Simulation summary

| crystal | symmetry | method | result | experiment |
|---|---|---|---|---|
| Tl₃AcOs₂O₉ | P-3m1 | r²SCAN | Tl 6s electron count per atom (filled states) 1.7; band center ε_6s − EF of occupied Tl states -4.10 eV; Tl 6p electron count per atom (filled states) 0.5; band center ε_6p − EF of occupied Tl states -3.93 eV; Ac 6d electron count per atom (filled states) 1.3; band center ε_6d − EF of occupied Ac states -4.78 eV | - |
| Se | C2/c | r²SCAN+rVV10 | density-of-states mass of conduction electrons 0.37 m0; 300 K effective density of conduction-band states NC 5.6e+18 cm⁻³; spacing of the two lowest CBs 0.69 eV; hole effective mass 0.31 m0; hole DOS effective mass 0.97 m0; effective density of states in the valence band at 300 K 2.4e+19 cm⁻³ | Se (trigonal, P3121): hole mass = 1.4 m_e (density-of-states) |
| CaBi₂S₄ | Pnma | r²SCAN+rVV10 | electric field gradient Vzz at Ca 0.88 ×10²¹ V/m²; Ca quadrupolar asymmetry parameter ηQ 0.60; absolute value of eQV_zz/h at the calcium nucleus 0.867 MHz; frequency of the uppermost Ca NQR line 0.179 MHz | - |
| TaNbCrMn | P4mm | r²SCAN | mean Ta Bader volume 15.5 Å3; mean Nb Bader volume 14.9 Å3; mean Cr Bader volume 13.4 Å3; mean Mn Bader volume 14.2 Å3 | - |
| CaPd5B2 | Immm | r²SCAN | imaginary part of the dielectric constant due to interband transitions at 0.5 eV 22; imaginary part of the dielectric constant due to interband transitions at 0.75 eV 33; imaginary part of the dielectric constant due to interband transitions at 1 eV 34; imaginary part of the dielectric constant due to interband transitions at 1.25 eV 27; imaginary part of the dielectric constant due to interband transitions at 1.5 eV 30; imaginary part of the dielectric constant due to interband transitions at 2 eV 25 | - |
| PtCrHfO₆ | P4₂nm | r²SCAN | magnitude of ms(Cr) with SOC 1.81 μB; total spin magnetization with SOC 2.01 μB per formula unit | - |
| Ca2Pt2Si | C2/c | r²SCAN | CIE L* 76; CIELAB a* 1; color parameter b* 3; chroma (C*ab) 3 | - |
| Cs2Rb6KF | P1 | r²SCAN | nearest-neighbour Rb–F distance 2.74 Å; Rb–Rb nearest-neighbor distance 3.91 Å; nearest-neighbour Rb–K distance 4.78 Å; nearest-neighbour Cs–Rb distance 5.06 Å; nearest-neighbour Cs–K distance 5.10 Å | - |